formula, symmetry, case, functional, remark, result
gas-phase reaction Al(CH3)Br2 → AlBr + CH3Br, -, -, r2SCAN+rVV10//PBE0-D3(BJ), not checked against measurements, ΔH_r(T = 298 K) 302.8 kJ/mol
Zn at the (10-11)[1-210] symmetric tilt grain boundary in hcp Ru, -, "substituting for Ru, 2.53 solute atoms per nm²", LAK + Landauer transport, the same calculation in r2SCAN missed its lab check on pure metals' clean boundaries; may not be converged, increase in resistance-area product over the clean boundary 0.262 fΩ m²; resistance–area product (RA) 0.550 fΩ m²; electron reflection coefficient R (mean) 47.3 %; Landauer conductance per unit area 0.8587 ×10¹⁵ S/m²
Gd-substituted wurtzite GaN (8.33% cation-site substitution), -, "(0001) film, +2% biaxial strain, one Ga₄₄Gd₄N₄₈ SQS", r²SCAN, the same calculation in HSE06 missed its lab check; 4f levels left out, calculated band gap E_g (counting any defect levels) 2.0 eV
IGZO, P2/m, "diffusion of interstitial Cr, with its cations ordered, path: the lowest for long-range travel along one line, charge +3", PBEsol, depends on the cell's size; not checked against measurements, barrier height for migration 0.95 eV
ScNi, Pm3̄m, -, PBEsol, not checked against measurements, G/A (ballistic) across (001) 0.942 ×10¹⁵ S/m²; G/A (ballistic) across (110) 1.06 ×10¹⁵ S/m²; G/A (ballistic) across (111) 1.11 ×10¹⁵ S/m²; orientation-averaged ballistic conductance per unit area 1.05 ×10¹⁵ S/m²
non-crystalline Si₃N₄ with 4.3 surface NH₂ and 4.3 surface NH per square nanometer, -, "reaction N-H* + Ru(tmm)(CO)3 → N-Ru(CO)3(tmm·H)* (Ru(tmm)(CO)3 = tricarbonyl(trimethylenemethane)ruthenium) at a full inhibitor layer of acetylacetone (enol) (bound by Hacac + NH2* → C5H7O2* + NH3; 3.4 per nm²), lateral cell area 1.16 nm², under 10 Pa of gas", transition-state theory on HSE06-D3(BJ)//r2SCAN+rVV10, "not checked against measurements; from a constrained structure, not a true saddle; its edge-sharing tetrahedra may be unusually reactive; one patch of a glass that a learned potential made; the final products' energy is unknown; the slab has a lower form; with estimated vibrations", "log10(r_net / s⁻¹) per site at 150 °C, competing reactions neglected -45.5; log10(r_net / s⁻¹) per site at 250 °C, competing reactions neglected -36.9; log10(r_net / s⁻¹) per site at 350 °C, competing reactions neglected -31.0"
nickel monoaluminide, Pm3̄m, "free-standing (110) slab, 3.04 nm thick,, 15 layers of atoms, upper face decorated with ordered oxygen adatoms (8.6 nm⁻²), J ∥ [11̄0], T = 300 K", RPBE on rescaled r2SCAN geometries, not checked against measurements, ballistic-limit G/W (chemical potential shift Δμ = -0.2 eV) 22.8 G₀/nm; ballistic-limit G/W (chemical potential shift Δμ = -0.1 eV) 23.4 G₀/nm; ballistic-limit G/W (chemical potential shift Δμ = +0.1 eV) 24.9 G₀/nm; ballistic-limit G/W (chemical potential shift Δμ = +0.2 eV) 24.7 G₀/nm
"a-SiO₂ (normal density, bond-switching model)", -, "one CO2 molecule, deepest energy well in a single cell, centered 2.97 Å from the closest atom of the undisturbed matrix, with a closest contact of 2.98 Å between C and O", r2SCAN+rVV10, not checked against measurements; the glass is a bond-switching model, "solution energy E_sol (gas-phase reference, negative = bound) -0.49 eV; ZPE correction to the solution energy 0.02 eV"
Ir(NO)⁻ formation through loss of neutral CO in DEA to gaseous Ir(CO)(NO), -, -, PBE0-D3(BJ)//ωB97X-D3(BJ), not checked against measurements, minimum energy thermochemically required for the reaction at 0 K 1.25 eV
monoanion [Cu(C₂O₄)(H₂O)]⁻ in water solution, -, "T-shaped, singlet, ligand bound by 2 carboxyl O; ligand, in any protonation state: oxalate", ωB97M-V/SMD//B3LYP-D4 with 12 explicit outer waters, -, total outer-water charge (IAO) -0.20 e
"free-standing Hf₀.₅Zr₀.₅O₂ slab (parent phase: monoclinic P21/c, orientation: (1̄11), cation layers: 8)", -, "Hf and Zr on alternate atomic planes, top and bottom surfaces each with 4 × (2 F in place of one O) per 44 Å² cell", r2SCAN+rVV10, not checked against measurements; the k-mesh can miss a band edge, ionization energy of the surface with the higher vacuum level 9.95 eV; ionisation potential referenced to the lower of the two faces' vacuum levels 9.64 eV; electron affinity of the surface with the higher vacuum level 5.62 eV; E_EA on the low-vacuum-level side of the slab 5.31 eV; calculated band gap E_g (counting any surface states) 4.3 eV
the reaction CH3OH* → CH3O* + H* on Rh(111) precovered with 6.0 Cl per nm², -, 1.01 nm² cell, rev-vdW-DF2, -, d(O–H) at the transition state for the bond being cleaved 1.53 angstrom; magnitude of the imaginary frequency at the transition state in the rigid-slab approximation 844 cm^-1; total net Bader charge of the adsorbed species in the TS geometry -0.24 e; zero-point vibrational energy correction to the forward reaction barrier -0.24 eV